Task: estimate the DFT (r2SCAN) result for H in an interstitial position (H_i) in Sc2Rh5Te [#55].
Answer: binding energy of one added H atom 0.09 eV, volume that one added H atom takes up 3.9 Å³ and change of the cell's net moment with one H atom added 0.00 μB